1. Mg4SiGeO8 (space group #216): rigid-ion Morse (force field) cell volume per atom 10.0 Å3/atom
2. TiMoP2 (space group #194): PET-OMat-S (machine-learned potential) frequency of the lowest Γ-point optical mode (negative values denote imaginary frequencies) 116.0 1/cm
3. NaUO4 (space group R-3m), +1.2% biaxial strain in the (0001) plane: GGA-PBEsol electronic density of states near the Fermi level (within about 0.2 eV) 0.408 states/eV per atom, E(ε) − E(0) 3.620 meV per atom, mean in-plane stress σ∥ (positive = tensile) 3.488 GPa
4. Sr3Mo2Se7 (space group I4/mmm): GGA-PBEsol electronic density of states near the Fermi level (within about 0.4 eV) 0.670 states/eV per atom, spin polarisation near the Fermi level 28.72 %, maximum local spin moment 1.054 μ_B